crystal; space group; case; functional; result; experiment
orthorhombic YMgScSe4; Imma; gap: own, wavelength: 589, thickness: 500; r²SCAN; "calculated absorption onset offset E_onset − Eg 0.60 eV; calculated Kane energy at the minimum direct band gap 0.05 eV; n at 589 nm 2.90; birefringence Δn at 589 nm 0.111"; -
cubic Sr2FeMoO6; -; -; r²SCAN; "maximum magnetic moment on an individual atom 3.74 Bohr magnetons; magnetization 0.38 T; magnitude of the spin polarization at the Fermi level 100 %"; Sr2FeMoO6 (orthorhombic): saturation magnetisation 0.25 T
triclinic Cs2Os2O9; P1; NM calculation; r²SCAN; "density 5.17 g/cm3; E_coh 4.66 eV/atom"; -
Li3LaFeN3; R-3; -; r2SCAN+rVV10; magnetization M 0.00 Bohr magnetons per atom; -
monoclinic CsKTa2Se6; Cm; -; HSE; calculated band-gap energy 0.32 eV; -
tetragonal Mn6FeAlSi2; I4/m; -; r2SCAN, by a search for non-collinear orders; total magnetization from a noncollinear calculation 4.17 μB per formula unit; -
orthorhombic CsKNiAs2; Cmcm; -; r²SCAN; enthalpy of formation -0.56 eV/atom; -
orthorhombic CrCoB; Pnma; -; r²SCAN; "density 7.32 g/cm3; energy relative to competing phases 59 meV atom⁻¹; E_coh 5.02 eV/atom; D(EF) 0.48 per eV per atom"; -
cubic Li5Tl; F-43m; -; r²SCAN; "density 3.57 g/cm3; E_coh 1.76 eV/atom; D(EF) 0.34 per eV per atom"; -
cubic FeSi2; Fm-3m; -; GGA-PBE; enthalpy of formation -0.26 eV/atom; FeSi2 (β-lebeauite, Cmce): formation enthalpy -19.4 kcal/mol (298 K)
tetragonal TlCu2VS4; P-42m; -; r²SCAN; "density 3.89 g/cm3; energy relative to competing phases 19 meV atom⁻¹; E_coh 4.00 eV/atom"; -
KBiP2O7; Cmcm; -; r²SCAN; atomic volume 15.1 Å3/atom; -